Calculated properties

[DFT-r2SCAN] TiReRuGa [F-43m]: formation energy from the elements = -0.31 eV atom⁻¹
[a learned potential, harmonic, on a structure that the potential relaxed and DFT didn't] SnCs2GeBr6 [P21/m]: lowest Γ-point optical phonon frequency from a machine-learned potential (negative if imaginary) = 19 cm-1, maximum phonon frequency at Γ from a machine-learned interatomic potential (no NAC) = 219 cm-1, phonon ω_min over cell-doubling q (ML potential, < 0 if imaginary) = 11 cm-1, largest imaginary phonon frequency from a machine-learning potential (given as negative, 0 if none) = 0 cm-1, upper limit of the phonon spectrum predicted by an ML potential = 226 cm-1, average phonon frequency from a machine-learning interatomic potential = 84 cm-1
[r2SCAN+rVV10] KBr2Cl [C2/m] (remark: without LO-TO splitting): highest Γ-point phonon frequency = 246 cm-1
[Boltzmann equation in r2SCAN] Rh2CaO4 [P2/m], temperature: 300, grain: 20: orientation-averaged phonon thermal conductivity at 300 K from r²SCAN Boltzmann transport calculations = 25.54 W m⁻¹ K⁻¹, lowest directional κL at 300 K (r2SCAN, phonon BTE) = 7.35 W m⁻¹ K⁻¹, ratio of maximum to minimum directional lattice thermal conductivity at 300 K from the Boltzmann transport equation with the r2SCAN functional = 5.79, ⟨Γ/ω⟩ (phonon BTE, r2SCAN, 300 K) = 0.7 %, coherence fraction κC/(κP + κC) at 300 K from r2SCAN BTE calculations = 1 %, lattice contribution to the thermal conductivity κ_lat (300 K, 20 nm grains, r2SCAN) = 8.7 W m⁻¹ K⁻¹